DFT results

Calculations on Sr2AgGa3Ge4 in P-4m2 with HSE06 hybrid DFT yield a density of electronic states g(E) within roughly 0.4 eV on either side of the Fermi level of 0.256 states/eV per atom.
Calculations on Zr6C3O2 in C2/m with TM yield a density of electronic states g(E) within roughly 0.4 eV on either side of the Fermi level of 0.307 states/eV per atom.
Calculations on V_Sc^0 (next to 3 P and 3 S) in Sc8P3S4 in C2/m (30-atom cell) with GGA-PBEsol yield a density of electronic states g(E) within roughly 0.4 eV on either side of the Fermi level of 0.380 states/eV per atom.
Calculations on Mo_Au in purple plague (gold dialuminide) in Fm-3m (25% Mo) with HSE03 yield a density of electronic states g(E) within roughly 0.4 eV on either side of the Fermi level of 0.382 states/eV per atom.
With r2SCAN meta-GGA, we obtain for V_Rh^0 (11-fold site) in Rh6SrGeAs3 in P-6m2 (33-atom cell) a density of electronic states g(E) within roughly 0.4 eV on either side of the Fermi level of 0.448 states/eV per atom.
Calculations on GaInHf4N2 in P-6m2 with MGGAC yield a density of electronic states g(E) within roughly 0.4 eV on either side of the Fermi level of 0.314 states/eV per atom.
With r2SCAN meta-GGA, we obtain for Co_Sn in fluorite-type Sn2Pt (1 in 16) a density of electronic states g(E) within roughly 0.4 eV on either side of the Fermi level of 0.432 states/eV per atom, a spin polarisation near the Fermi level of -30.25 %, a net magnetic moment of the simulation cell (spin only) of 2.66 μ_B and a largest local magnetic moment (spin contribution) of 2.184 μ_B.
Calculations on V_Ge^0 (site 2 of 3) in Sn2Si4C3Ge3 in Pm (24-atom cell) with r2SCAN meta-GGA yield a density of electronic states g(E) within roughly 0.4 eV on either side of the Fermi level of 0.181 states/eV per atom.
Calculations on Cu_Ni in NiMgSi in Pnma (1 in 8) with HISS yield a density of electronic states g(E) within roughly 0.4 eV on either side of the Fermi level of 0.265 states/eV per atom.
With HSE06 hybrid DFT, we obtain for LaYNi2Ge4 in C2 a density of electronic states g(E) within roughly 0.4 eV on either side of the Fermi level of 0.321 states/eV per atom.
Calculations on In substituting for Mo (site 2 of 2) in Mo2Si5C7 in R3m (25% In) with r2SCAN+SOC yield a density of electronic states g(E) within roughly 0.4 eV on either side of the Fermi level of 0.208 states/eV per atom.
Calculations on Zn_Pt^0 in Zn4PdPt2 in I4/mmm (28-atom cell) with GGA-PBEsol yield a density of electronic states g(E) within roughly 0.4 eV on either side of the Fermi level of 0.290 states/eV per atom.
Calculations on Ca2ZnNAs in P4/mmm with OFR2 yield a density of electronic states g(E) within roughly 0.4 eV on either side of the Fermi level of 0.110 states/eV per atom.
Calculations on AlW2NbN4 in Pm with GGA-PBEsol yield a density of electronic states g(E) within roughly 0.4 eV on either side of the Fermi level of 0.423 states/eV per atom.
With r2SCAN meta-GGA, we obtain for Pb_Mg in In2Pd4LaMg in R-3m (1 in 4) a density of electronic states g(E) within roughly 0.4 eV on either side of the Fermi level of 0.473 states/eV per atom.
With GGA-PBEsol, we obtain for Zr3Si2 in P4/mbm a density of electronic states g(E) within roughly 0.4 eV on either side of the Fermi level of 0.695 states/eV per atom.
Calculations on Mn_Mg in La2MgN2 in I4/mmm (1 in 5) with DFT-LDA yield a density of electronic states g(E) within roughly 0.4 eV on either side of the Fermi level of 0.347 states/eV per atom, a spin polarisation near the Fermi level of -12.09 %, a net magnetic moment of the simulation cell (spin only) of 3.595 μ_B and a largest local magnetic moment (spin contribution) of 3.736 μ_B.
Calculations on V_Bi^0 (next to 3 Ca and 4 Zn) in Bi3Zn2Ca2 in P-1 (28-atom cell) with GGA-PBEsol yield a density of electronic states g(E) within roughly 0.4 eV on either side of the Fermi level of 0.300 states/eV per atom.
Calculations on Nb substituting for Hf in HfCr2Al5 in C2/m (1 in 4) with HSE06 hybrid DFT yield a density of electronic states g(E) within roughly 0.4 eV on either side of the Fermi level of 0.240 states/eV per atom, a spin polarisation near the Fermi level of -10.03 %, a net magnetic moment of the simulation cell (spin only) of 28.65 μ_B and a largest local magnetic moment (spin contribution) of 3.646 μ_B.
With DFT-LDA, we obtain for Cd substituting for Cu in Mg3Y3PdCuGa in P-6 (25% Cd) a density of electronic states g(E) within roughly 0.4 eV on either side of the Fermi level of 0.720 states/eV per atom.
With vdW-DF2, we obtain for V_Ba^0 (next to 10 Ba and 2 Ca) in ordered Ba0.875Ca0.125 in Fm-3m (32-atom cell) a density of electronic states g(E) within roughly 0.4 eV on either side of the Fermi level of 1.808 states/eV per atom.
Calculations on A15 Nb3Al in Pm-3n with HSE06 hybrid DFT yield a density of electronic states g(E) within roughly 0.4 eV on either side of the Fermi level of 0.951 states/eV per atom.
Calculations on SrCuMnTe3 in P21/m with GGA-PBEsol yield a density of electronic states g(E) within roughly 0.4 eV on either side of the Fermi level of 0.450 states/eV per atom, a spin polarisation near the Fermi level of 63.51 % and a largest local magnetic moment (spin contribution) of 3.854 μ_B.
With HSE06 hybrid DFT, we obtain for AlRh3 in P4/mbm a density of electronic states g(E) within roughly 0.4 eV on either side of the Fermi level of 0.534 states/eV per atom.